Calculated properties

PBEsol predicts that the (001) surface of AgCu2Sn (Cmcm) (6.6 Å film) has a mean NN distance of 2.681 angstrom, a film thickness measured between the outermost atomic centers of 4.724 angstrom and a separation of the closest pair of atoms of 2.605 angstrom.

PBEsol gives Ge2SiN4 (P21/m, monoclinic) a formation energy from the elements of -0.62 eV atom⁻¹.